{"formula": "ZnHg₃SSeTe₂", "sg": "Fmm2, No. 42", "xc": "PET-OMat-S (machine-learned potential)", "Γ-point frequency of the computational cell's topmost phonon branch [1/cm]": 261.7, "Zn₄SSeTe₂–Hg₄SSeTe₂ mixing energy (P-4m2 endmembers as reference) [meV per atom]": 3.410}
{"formula": "MgZn2SnSe4", "sg": "I-42m", "xc": "r2SCAN meta-GGA", "Γ-point frequency of the computational cell's topmost phonon branch [1/cm]": 293.3}
{"formula": "Ca₂AgAu₃Ge₂S₈", "sg": "P2, No. 3", "xc": "PET-OMAD-S (machine-learned potential)", "Γ-point frequency of the computational cell's topmost phonon branch [1/cm]": 376.9}
{"formula": "Cm₃CdO₄", "sg": "Pm-3m, No. 221", "xc": "r2SCAN meta-GGA", "remark": "not the ground state", "Γ-point frequency of the computational cell's topmost phonon branch [1/cm]": 323.2, "max. atomic spin moment ms [μ_B]": 6.589, "enthalpy of mixing ΔH_mix from the Fm-3m end members CmO and CdO [meV per atom]": -7.095}
{"formula": "ZnHg₂Se₂Te", "sg": "P1, No. 1", "xc": "MACE-MPA-0 (machine-learned potential)", "Γ-point frequency of the computational cell's topmost phonon branch [1/cm]": 186.4, "Hg₃Se₂Te–Zn₃Se₂Te mixing energy (P31m endmembers as reference) [meV per atom]": 8.652}
{"formula": "Nb6Fe2CuNi", "sg": "Fmm2", "xc": "SevenNet-l3i5 (machine-learned potential)", "Γ-point frequency of the computational cell's topmost phonon branch [1/cm]": 299.9, "Nb₃FeCu–Nb₃FeNi mixing energy (Fmmm endmembers as reference) [meV per atom]": -4.673}
{"formula": "Zn₅Te₂SSe₂", "sg": "P1, No. 1", "xc": "GGA-PBEsol", "Γ-point frequency of the computational cell's topmost phonon branch [1/cm]": 292.9, "Zn₅S₃Se₂–Zn₅Te₃Se₂ mixing energy (C2 endmembers as reference) [meV per atom]": 11.84, "direction-averaged hole mass mh (harmonic mean) [m_0]": 0.248}
{"formula": "K₂YScTe₈", "sg": "P422, No. 89", "xc": "DFT-LDA", "Γ-point frequency of the computational cell's topmost phonon branch [1/cm]": 198.9, "KScTe₄–KYTe₄ mixing energy (P4/nbm endmembers as reference) [meV per atom]": 0.379}
{"formula": "B3 aluminum phosphide", "xc": "GGA-PBEsol", "Γ-point frequency of the computational cell's topmost phonon branch [1/cm]": 434.1}
{"formula": "Ti4Fe4Co3IrIn4", "sg": "P-43m", "xc": "SevenNet-0 (machine-learned potential)", "Γ-point frequency of the computational cell's topmost phonon branch [1/cm]": 232.5, "TiFeIrIn–TiFeCoIn mixing energy (F-43m endmembers as reference) [meV per atom]": 5.566}
{"formula": "CoPd₂Ge₈", "sg": "P-1, No. 2", "xc": "PET-OMat-S (machine-learned potential)", "Γ-point frequency of the computational cell's topmost phonon branch [1/cm]": 293.3}
{"formula": "cubic BAs", "sg": "F-43m", "xc": "GGA-PBEsol", "Γ-point frequency of the computational cell's topmost phonon branch [1/cm]": 728.5}